trigonal AlTaSi(0001) surface in #153, 9.0 Å thick; rev-vdW-DF2; near-Fermi-level density of states (DOS, window half-width ≈ 0.2 eV) 0.598 states/eV per atom
cubic Ca3SbBr3 in #221, neutral Br vacancy defect (v_Br), 28-atom supercell; DFT-LDA; theoretical largest eigenvalue gap in the neighborhood of the Fermi level 1.356 eV; theoretical E_LUMO − E_HOMO 0.000 eV
orthorhombic Cd4Pd3 in #71; SOGGA; V/N 16.8 A^3/atom
orthorhombic Al3CuCoRh(010) surface in #38, 6.2 Å thick; DFT-LDA; workfunction 4.81 eV
orthorhombic ordered In0.75Al0.25Sb in #38, neutral Al-on-In antisite defect (Al_In) (site 2 of 2), 32-atom cell, chemical potentials of the pure elements; MACE-MPA-0 (machine-learned potential); formation energy -0.03 eV
tetragonal AgLi3Sc4Se8 in #82; DFT (PBEsol); heat of formation -1.43 eV atom⁻¹
tetragonal In3Pd4Hf in #139, neutral Pd vacancy defect (v_Pd), 32-atom supercell; hybrid DFT (HSE06); near-Fermi-level density of states (DOS, window half-width ≈ 0.4 eV) 0.259 states/eV per atom
monoclinic AgLaBaS3 in #11, neutral La vacancy defect (v_La), 24-atom supercell; hybrid DFT (HSE06); theoretical largest eigenvalue gap in the neighborhood of the Fermi level 1.830 eV; theoretical E_LUMO − E_HOMO 0.000 eV
tetragonal Ni4Rh5(001) surface in #139, 3.6 Å thick; DFT (PBEsol) (remark: doubtful); near-Fermi-level density of states (DOS, window half-width ≈ 0.2 eV) 1.923 states/eV per atom
TaNb2W8 in C2/m, (001) surface, 6.9 Å film; PET-OMat-S (machine-learned potential); surface energy γ 3.25 J/m2
rhombohedral La5As4Bi(11-20) surface in #166, 4.4 Å thick; DFT (r2SCAN); ionization potential 3.79 eV
trigonal Zn3HgS3Se in #156, In dopant on a Zn site (In_Zn) (site 6 of 6), 1/18 substitution; hybrid DFT (HSE06); theoretical E_LUMO − E_HOMO 0.000 eV
orthorhombic Ga4Au3Sr2Sb in #21, Zn dopant on a Ga site (Zn_Ga) (site 1 of 3), 1/12 substitution; DFT (PBEsol); near-Fermi-level density of states (DOS, window half-width ≈ 0.4 eV) 0.399 states/eV per atom
Ti2Sn3Se10 in P-1, Te substituting for Se (site 2 of 5), 1 in 20; rVV10; a-axis lattice constant 3.789 Å; cell parameter along the b axis 9.094 Å; lattice parameter c 12.00 Å; ⟨d⟩ from the doped site to its 3 NNs 2.962 Å; volume change per atom 1.529 %
WMo3S4Se4 in P-6m2; DD-RSH-CAM; theoretical largest eigenvalue gap in the neighborhood of the Fermi level 1.379 eV; theoretical E_LUMO − E_HOMO 1.379 eV
NbAgIn2 in P4/mmm, neutral Ag vacancy, 32-atom cell, from the pure elements; optB88-vdW (remark: doubtful: it includes the strain energy of another functional's geometry); formation energy 0.49 eV